PBEsol run on cubic Ca₂Sn (Fm3̄m, #225), uniaxial strain ε = -1% along [001] finished: mean atomic volume = 34.5 Å³/atom
PBEsol run on Zr₆C₅ (C2/m, #12), keeping the Ti₆C₅ lattice finished: room-temperature resistivity = 11.9 uOhm cm